First-principles data

the transition state of the gas-phase oxidative addition TaHCp2 + H2O → TaH2Cp2(OH), singlet path | ωB97X-D3(BJ) | O-H distance (breaking bond): 1.30 Å | order of the breaking oxygen-hydrogen bond from Mayer analysis: 0.28 | incipient Ta–O bond distance: 2.26 Å | Ta–O Mayer bond order (forming bond): 0.62 | incipient Ta–H bond distance: 1.81 Å | Ta–H Mayer bond order (forming bond): 0.56
oxidative addition Ru(CH2CHCH2)2(g) + H2O(g) → RuH(CH2CHCH2)2(OH)(g) | ωB97X-D3(BJ) | interatomic distance of the former O–H bond in the product: 2.66 Å | product Mayer bond order for the broken oxygen–hydrogen bond: 0.02 | new Ru–O bond length in the product: 1.96 Å | Mayer bond order of the product's new ruthenium–oxygen bond: 0.86 | new Ru–H bond length in the product: 1.53 Å | Mayer bond order of the product's new ruthenium–hydrogen bond: 0.94